{"compound": "Bi₂Te₃", "space_group": "R3̄m", "system": "nanosheet, 2L", "method": "PBE+D3(BJ)", "valence band maximum below the vacuum level [eV]": 5.01, "observed": "Bi2Te3 (R-3m): ionisation energy = 5.3 eV (photoemission threshold)"}